Simulation summary

At the dielectric-dependent PBE0 level, the 4H-SiC/a-Al0.6P0.4O1.16N0.5 interface (remark: a learned potential made the glass) shows a calculated insulator gap of 6.744 eV. At the r²SCAN level, the Si/a-Ga0.9Zn0.1O1.45 interface (remark: a learned potential made the glass; this method failed its lab check) shows an insulator density of 5.151 g/cm³ and an insulator's optical permittivity of 3.522. According to r²SCAN, TiSi in contact with Si (111), with segregated Y has an interface energy of 0.77 J/m². According to r²SCAN+rVV10, a MoP (10-11) (P-6m2)/CrN (100) (Fm-3m) junction (remark: this method failed a lab check: work of separation) has a work of separation of 2.80 J/m².